Within r2SCAN+D3(BJ)-ATM, AcKTe2 (R-3m, no. 166) is found to have a calculated band gap of 2.25 eV.

Within r²SCAN, GaIn2P2As (C2, no. 5) is found to have a volume of 24.6 Å³/atom.

Within PET-OMat-S (machine-learned potential), AlMo3Nb2 (R-3m, no. 166) (remark: without LO-TO splitting) is found to have a highest zone-center phonon of 473 cm-1.

PdPtY2P2 (P-6m2, no. 187) was studied in mBEEF, where its density of states within about 0.2 eV of the Fermi level equals 0.381 states/eV per atom.

Within PBEsol, Ru5Ag2 (I4/mmm, no. 139) is found to have a density of states within about 0.2 eV of the Fermi level of 1.029 states/eV per atom, a shear modulus (Hill average) of 113.6 GPa, a Young's modulus (Hill average) of 293.0 GPa, an elastic constant C11 of 474.7 GPa, an elastic constant C12 of 86.29 GPa and an elastic constant C13 of 166.8 GPa.

Within LDA, GaInTeS2 (Cmc21, no. 36) is found to have a formation energy of -0.60 eV/atom.

Within HSE06, HfZr3Au8 (Immm) is found to have a formation energy of -0.60 eV/atom.

Within HSE06, GaAlIn2NAs3 (Cm, no. 8) is found to have a calculated band gap of 0.62 eV.